DFT results

Q: What does r2SCAN give for AlN [P63mc] (wurtzite structure, in shear on (10-10) along [-12-10], other stresses relaxed)?
A: The length of the most stretched Al–N bond at 0% shear strain is 1.887 angstrom, the length of the most stretched Al–N bond at 1.4% shear strain is 1.890 angstrom, the length of the most stretched Al–N bond at 3.5% shear strain is 1.894 angstrom, the length of the most stretched Al–N bond at 7% shear strain is 1.902 angstrom, the length of the most stretched Al–N bond at 10.5% shear strain is 1.908 angstrom and the length of the most stretched Al–N bond at 14% shear strain is 1.915 angstrom.